An O atom (bonded to 2 Hf at 2.12 to 2.19 Å and 2 Zr at 2.14 to 2.29 Å; 2.4 Å from the defect's centre; 5.1 Å into the orthorhombic Hf0.5Zr0.5O2 from the interface) at an O vacancy (charge 0; 5.9 Å into the orthorhombic Hf0.5Zr0.5O2 from the interface) in a stack of orthorhombic Hf0.5Zr0.5O2(100) on amorphous SiO2 was studied in r2SCAN ΔSCF on HSE06 geometries (remark: atoms' shifts narrowly missed their lab check; one small model of the interface; the alloy is an ordered stand-in), where its core-level O 1s binding-energy shift (relative to the same atom without the defect) equals 0.04 eV.

An O atom (neighbours Ga at 1.78 Å (which has 4 O), Ga at 1.84 Å (4 O), In at 2.25 Å (6 O); 3.31 Å from the defect) at an O vacancy holding one H (charge -1; as H on metal; the missing O was bonded to 3 Ga; nearest metals Ga at 2.0 Å, Ga at 2.0 Å, Ga at 2.6 Å, In at 3.2 Å and Ga at 3.3 Å) in a-In-Ga-O (cation ratio In:Ga = 1:2) was studied in HSE06 ΔSCF on r2SCAN geometries (remark: not checked against measurements; a learned potential made the glass; metals trap two of the electrons, and in HSE06 such forms are almost never as stable as charge +1; without the cell's charged background, about 0.2 eV higher per unit of positive charge), where its core-level O 1s binding-energy shift (relative to its element's mean in the defect-free film) equals 0.24 eV.

Within r2SCAN ΔSCF, an O atom (neighbours In at 2.09 Å (which has 4 O), In at 2.12 Å (5 O), Zn at 2.17 Å (4 O), In at 2.18 Å (5 O); 2.32 Å from the defect) at an O vacancy (charge +2; the missing O was bonded to 2 In, 1 Ga and 1 Zn; nearest metals Ga at 2.1 Å, Zn at 2.4 Å, In at 2.4 Å, In at 2.7 Å and Ga at 3.0 Å) in a-InGaZnO (In:Ga:Zn = 2:1:2) (remark: not checked against measurements; a learned potential made the glass; includes a lasting rearrangement of the glass; without the cell's charged background, about 0.2 eV higher per unit of positive charge) is found to have a core-level O 1s binding-energy shift (relative to its element's mean in the defect-free film) of 0.47 eV.

Within HSE06 ΔSCF on r2SCAN geometries, an O atom (neighbours Ga at 1.86 Å (which has 5 O), Ga at 1.86 Å (3 O); 3.15 Å from the defect) at an O vacancy (charge 0; the missing O was bonded to 3 Ga; nearest metals Ga at 1.5 Å, Ga at 1.7 Å, Ga at 2.5 Å, Ga at 3.3 Å and Ga at 3.5 Å) in a-InGaZnO (In:Ga:Zn = 1:4:1) (remark: not checked against measurements; a learned potential made the glass) is found to have a core-level O 1s binding-energy shift (relative to its element's mean in the defect-free film) of -0.62 eV.

Within HSE06 ΔSCF, an O atom (bonded to 3 Zr at 2.04 to 2.48 Å and 1 Hf at 2.07 Å; 0.2 Å from the defect's centre; 2.7 Å into the amorphous Hf0.5Zr0.5O2 from the SiO2/Hf0.5Zr0.5O2 interface nearest the channel's lower face) at an O vacancy (charge +2; 2.8 Å into the amorphous Hf0.5Zr0.5O2 from the SiO2/Hf0.5Zr0.5O2 interface nearest the channel's lower face) in a stack of Hf0.5Zr0.5O2/SiO2 on Si(001) (remark: atoms' shifts narrowly missed their lab check; one small model of the interface; atoms move off their sites; the defect has rebonded away from its first site; a final state kept from drawing electrons into an empty level) is found to have a core-level O 1s binding-energy shift (relative to the same atom without the defect) of 1.25 eV.

A surface O atom (bonded to 4 La; 1.0 Å below the adsorbate-free surface's top heavy atom) beside reacted acetylacetone (enol) (split into C5H7O2 (on La) and H (on O)) on clean h-La2O3(0001) surface (at a coverage of 0.83/nm²) was studied in PBEsol ΔSCF on r2SCAN+rVV10 geometries (remark: its lab check passed, but had no case like this; the substrate's O line converged slowly; other products may be lower; a little less sure, as it converged slowly), where its core-level O 1s binding-energy shift (relative to the substrate's own line) equals -0.13 eV.

Ca on Y's site next to Hf on Y's site in cubic Y2O3 (Ia-3) (charge 0, on the Y site with 6 O at 2.25 to 2.33 Å and the Y site with 6 O at 2.28 Å, atom: O with 1 Hf at 2.05 Å, 2 Y at 2.28 to 2.37 Å and 1 Ca at 2.46 Å, 2.1 Å from the defect) was studied in HSE06 ΔSCF on r2SCAN geometries (remark: such values missed their lab check), where its core-level O 1s binding-energy shift (relative to the perfect crystal) equals 0.17 eV.

Within HSE06 ΔSCF on HSE06+D3(BJ) geometries, an O atom (bonded to 3 Hf at 2.03 to 2.24 Å; 2.1 Å from the defect's centre; 1.3 Å into the amorphous HfO2 from the interface) at an O vacancy (charge 0; 1.5 Å into the amorphous HfO2 from the interface) in a stack of amorphous HfO2 on monolayer WSe2 (remark: atoms' shifts narrowly missed their lab check; one small model of the interface) is found to have a core-level O 1s binding-energy shift (relative to the same atom without the defect) of 0.53 eV.

A random atom in a-InGaZnO (In:Ga:Zn = 1:3:6) (in the absence of defects) was studied in LAK ΔSCF on r2SCAN geometries (remark: not checked against measurements; a learned potential made the glass), where its core-level O 1s binding-energy shift (relative to its element's mean in the defect-free film, mean over 64 sites) equals -0.04 eV, its core-level O 1s binding-energy shift (relative to its element's mean in the defect-free film, lowest of 64 sites) equals -1.22 eV, its core-level O 1s binding-energy shift (relative to its element's mean in the defect-free film, highest of 64 sites) equals 1.30 eV, its scatter (1σ) of the core-level O 1s binding-energy shift (over 64 sites) equals 0.46 eV, its core-level O 1s binding-energy shift (relative to its element's mean in the defect-free film, mean over the 8 sites where it's bonded to 2 Ga and 1 Zn) equals 0.43 eV and its core-level O 1s binding-energy shift (relative to its element's mean in the defect-free film, mean over the 3 sites where it's bonded to 2 Ga and 2 Zn) equals 0.66 eV.

Within PBEsol ΔSCF on HSE06 geometries, an O atom (bonded to 3 Al at 1.79 to 1.82 Å; 2.6 Å from the defect's centre; 5.3 Å into the amorphous Al2O3 from the other interface) at an O vacancy with added N (charge 0; spin moment 1 μB; 5.2 Å into the amorphous Al2O3 from the interface) in a stack of a-Al2O3/a-InGa3Zn2O8 stack (remark: atoms' shifts narrowly missed their lab check; one small model of the interface; the mean of any spin-split line; includes a wider rearrangement of the stack) is found to have a core-level O 1s binding-energy shift (relative to the mean line inside the amorphous Al2O3 without the defect) of -0.19 eV.

Within HSE06 ΔSCF on r2SCAN geometries, a pair made of Zn incorporated on the In sublattice and Ga incorporated on the In sublattice in cubic In2O3 (charge -1, on the In site with 6 O at 2.18 Å and the In site with 6 O at 2.13 to 2.23 Å, atom: O with 1 Ga at 1.99 Å, 2 In at 2.12 to 2.19 Å and 1 Zn at 2.30 Å, 2.0 Å from the defect) (remark: such values missed their lab check) is found to have a core-level O 1s binding-energy shift (relative to the perfect crystal) of -0.79 eV.

A pair made of the Ga self-interstitial and Zn incorporated on the Ga sublattice in monoclinic Ga2O3 (charge +2, on the Ga site with 4 O at 1.84 to 1.87 Å, atom: O with 3 Ga at 1.87 to 2.18 Å and 1 Zn at 2.00 Å, 2.0 Å from the defect) was studied in HSE06 ΔSCF on r2SCAN geometries (remark: such values missed their lab check), where its core-level O 1s binding-energy shift (relative to the same site in the perfect crystal) equals 0.93 eV and its core-level O 1s binding-energy shift (relative to the mean over O's sites in the perfect crystal) equals 0.70 eV.